DFT results

Within r²SCAN on HSE06 geometries, S on O's site next to a vacancy of Hf in monoclinic HfO2 (space group P21/c) (charge -1, spin 1/2, on the O site with 3 Hf at a mean 2.08 Å, about C1 symmetry, nucleus: Hf with 7 O at 1.98 to 2.24 Å, 3.82 Å from the atom with the most spin) (remark: this charge is never the stable one; the isotropic part lacks core polarization) is found to have an isotropic hyperfine coupling constant of ¹⁷⁷Hf of -3.54 MHz and a ¹⁷⁷Hf anisotropic hyperfine parameter b (A∥ = a + 2b) of 0.75 MHz.